ScBiSb2Se6 [Cm, monoclinic], two-dimensional structure, 1 layer by HSE06+D3 -> ⟨d_NN⟩ 2.714 Å, thickness t measured between outermost atomic centres 6.783 Å, lattice parameter a 3.974 Å, b 7.059 Å
Mn2FeCo [I-4m2], (100) surface, 3.5 Å film by DFT-PBEsol -> ⟨d_NN⟩ 2.319 Å, distance between the top and bottom atomic planes of the slab 2.714 Å, min. internuclear distance 2.193 Å
Ta2NbCo9 [R-3m, rhombohedral], (0001)-oriented surface, 12.3 Å film by DFT-PBEsol -> ⟨d_NN⟩ 2.471 Å, distance between the top and bottom atomic planes of the slab 10.26 Å, min. internuclear distance 2.416 Å
Ti2Pd2Sn [R-3m, rhombohedral], (10-11)-oriented surface, 11.1 Å film by DFT-r2SCAN -> ⟨d_NN⟩ 2.628 Å, distance between the top and bottom atomic planes of the slab 10.03 Å, min. internuclear distance 2.462 Å
Mn2Fe2Co [R-3m, rhombohedral], (10-11)-oriented surface, 8.4 Å film by DFT-PBEsol (remark: doubtful) -> ⟨d_NN⟩ 2.370 Å, distance between the top and bottom atomic planes of the slab 7.994 Å, min. internuclear distance 2.328 Å
CaZnGe [P-6m2, hexagonal], (11-20)-oriented surface, 6.3 Å film by DFT-PBEsol -> ⟨d_NN⟩ 2.635 Å, distance between the top and bottom atomic planes of the slab 4.660 Å, min. internuclear distance 2.396 Å
HfCrP [Pnma], (001) surface, 3.7 Å film by DFT-PBEsol -> ⟨d_NN⟩ 2.440 Å, distance between the top and bottom atomic planes of the slab 2.359 Å, min. internuclear distance 2.339 Å
Zr3C2 [R-3m], (11-20) surface, 6.6 Å film by DFT-r2SCAN -> ⟨d_NN⟩ 2.168 Å, distance between the top and bottom atomic planes of the slab 4.892 Å, min. internuclear distance 2.097 Å